First-principles data

| Compound | Space group | System | Functional | Mean outward NN displacement Δr around the defect [Å] | max. displacement of host atoms [Å] |
|---|---|---|---|---|---|
| CaCuF6 | R-3, no. 148 | V_Cu (q = 0) center, 32 atoms/cell | DFT-r2SCAN | 0.017 | 0.507 |